Calculated properties

Task: estimate the r2SCAN+rVV10 result for ReTlOCl5 (#9).
Answer: E_hull (compound itself excluded from the hull) 21 meV/atom

Q: What does r2SCAN+U give for manganese scandium titanium oxide (MnScTiO4) (#15)?
A: The E_hull (compound itself excluded from the hull) is 22 meV/atom.

Task: estimate the r²SCAN result for intermetallic Zr2Pd3CuIn2 (#160).
Answer: E_hull (compound itself excluded from the hull) 8 meV/atom

Q: What does r2SCAN+U give for Mg3V2O5 (R3m)?
A: The E_hull (compound itself excluded from the hull) is 33 meV/atom.

Q: What does r2SCAN+D4 give for N2S6O4 (#1)?
A: The E_hull (compound itself excluded from the hull) is 290 meV/atom.

Task: estimate the r2SCAN+rVV10 result for RbAsCl6 (R-3m).
Answer: E_hull (compound itself excluded from the hull) 33 meV/atom

Q: What does r2SCAN+rVV10 give for sodium lithium zirconium sulfide (NaLiZr2S5) (#12)?
A: The E_hull (compound itself excluded from the hull) is 63 meV/atom.

Task: estimate the r2SCAN+rVV10 result for AgTl2SbSe4 (#121).
Answer: E_hull (compound itself excluded from the hull) 23 meV/atom